Computed values

rhombohedral MgHg4S3Te2 (space group R3m) / r²SCAN / mean atomic volume 29.4 Å^3/atom